1. orthorhombic SrLi2AsH (Cmcm), (100) facet, thickness t = 6.3 Å: SG4 computed band gap 1.46 eV
2. rhombohedral AgMgCl3 (R-3), (11-20) facet, thickness t = 13.0 Å: HSEsol computed band gap 4.24 eV
3. tetragonal Al2CuIrRu2 (P4/mmm), (110) facet, thickness t = 8.4 Å: DFT-LDA computed band gap 0.00 eV
4. orthorhombic HRhS2 (Pmn2_1): HSE06+D3 computed band gap 1.45 eV
5. VAlO3 (P21/m), (100) surface, 4.9 Å film: HSE06 hybrid DFT (remark: not the ground state) computed band gap 2.24 eV
6. monoclinic NbSe2 (Cm): HSE06+D3(BJ) computed band gap 0.00 eV [observed: NbSe2 (P63/mmc): band gap = 0 eV (a metal, no gap)]
7. orthorhombic Na2KP (Pmmn): HSE12 computed band gap 1.08 eV
8. tetragonal Al4RhY2Ge2 (I4/mmm): HISS computed band gap 0.00 eV
9. rhombohedral Au6SrGe (R-3m), (10-10) facet, thickness t = 9.9 Å: HSE06 hybrid DFT computed band gap 0.00 eV
10. tetragonal AuPt5 (P4/mmm), (110) facet, thickness t = 9.9 Å: TM computed band gap 0.00 eV
11. rhombohedral Zn4Si3GeO12 (R3): HSE06 hybrid DFT computed band gap 5.22 eV
12. tetragonal FeGa7N (I4mm): HSE06 hybrid DFT computed band gap 0.00 eV